First-principles data

[TM] Cr2NiB2 (Immm) (remark: doubtful: it includes the strain energy of another functional's geometry): E_form = -0.41 eV/atom
[optB88-vdW] TiNb3C2As2 (P3m1) (remark: doubtful: it includes the strain energy of another functional's geometry): E_form = -0.78 eV/atom
[r2SCAN+D3(BJ)] monoclinic VSnS₂Se₂ (Pm, no. 6) (remark: doubtful): E_form = -0.66 eV/atom
[PET-OMat-S (machine-learned potential)] cubic Y₂MnS₄ (Fd3̄m, no. 227): E_form = -1.67 eV/atom
[MACE-MPA-0 (machine-learned potential)] NdAlSiGe (P3m1): E_form = -0.48 eV/atom
[PET-OMAD-S (machine-learned potential)] Cd4Zn2S3Te3 (Cm): E_form = -0.46 eV/atom
[rSCAN] BeSiP2 (Pmn21): E_form = -0.39 eV/atom
[optPBE-vdW] rhombohedral Ba₈Ir₄CuAu₃ (R3m, no. 160) (remark: doubtful: it includes the strain energy of another functional's geometry): E_form = -0.33 eV/atom
[rVV10] HfSeTe (Pm), sheet, 1 layer: E_form = -0.90 eV/atom
[vdW-DF3-opt1] rhombohedral Ag₂TcI₆ (R3̄, no. 148), 2D sheet, layer count 1 (remark: doubtful: it includes the strain energy of another functional's geometry): E_form = -0.33 eV/atom
[PBEsol] orthorhombic Rb₄Ag₂PAs (Amm2, no. 38): E_form = -0.33 eV/atom
[HSE06] CuInSnTeSe3 (P1): E_form = -0.45 eV/atom
[r2SCAN] TaTiSi3C5 (Cm): E_form = -0.16 eV/atom
[SOGGA] monoclinic BaSrLa₂N₂Se₂ (Pc, no. 7) (remark: doubtful: it includes the strain energy of another functional's geometry): E_form = -1.55 eV/atom
[r2SCAN] rhombohedral In₄Al₂N₃AsP₂ (R3, no. 146): E_form = -0.19 eV/atom
[MACE-MPA-0 (machine-learned potential)] orthorhombic ZrPtGe (Pnma, no. 62): E_form = -1.00 eV/atom
[LDA] Zr5NbAu2 (P-4m2) (remark: doubtful: it includes the strain energy of another functional's geometry): E_form = -0.35 eV/atom
[PET-OMAD-S (machine-learned potential)] tetragonal SrGaN (P4/nmm, no. 129): E_form = -0.68 eV/atom
[MS0] trigonal HgGeSe (P3m1, no. 156) (remark: doubtful: it includes the strain energy of another functional's geometry): E_form = -0.06 eV/atom
[r2SCAN] Pd2Cu7Al3 (Imm2) (remark: doubtful: it includes the strain energy of another functional's geometry): E_form = -0.34 eV/atom
[HSE06] monoclinic Sc₂Zr₃Ni₂ (C2/m, no. 12) (remark: doubtful: it includes the strain energy of another functional's geometry): E_form = -0.26 eV/atom
[MS-PBEl] trigonal TaNbAgS₄ (P3m1, no. 156), 2D sheet, layer count 1 (remark: doubtful: it includes the strain energy of another functional's geometry): E_form = -0.83 eV/atom
[PBEsol] tetragonal Ca₃PBrCl₂ (P4/mmm, no. 123): E_form = -2.00 eV/atom
[MACE-MPA-0 (machine-learned potential)] MnFeCo3Ni2Pd (P-1): E_form = 0.01 eV/atom
[HSE06] α-cristobalite GeO₂: E_form = -1.68 eV/atom [measured: GeO2 (quartz type, P3121): formation enthalpy = -131.7 kcal/mol]
[r2SCAN+D4] monoclinic CuAs₇PS₇Br (P2₁/c, no. 14): E_form = -0.27 eV/atom
[HSE06] monoclinic Ca₂CrNbO₆ (P2₁/c, no. 14) (remark: not the ground state): E_form = -2.91 eV/atom
[PBEsol] orthorhombic In₃Ga₂P₅ (Imm2, no. 44): E_form = -0.27 eV/atom
[HSE06] orthorhombic ZnSiAs₂ (Ama2, no. 40) (remark: doubtful: it includes the strain energy of another functional's geometry): E_form = -0.22 eV/atom [measured: ZnSiAs2 (I-42d): formation enthalpy = -92.9 kJ/mol]
[r2SCAN+D3(BJ)] Sc6Zn4CdSi (Cmmm): E_form = -0.47 eV/atom
[RPA@r2SCAN] Cu2NbVO6 (R3): E_form = -1.90 eV/atom
[r2SCAN] rhombohedral PdGaO₂ (R3̄m, no. 166): E_form = -1.43 eV/atom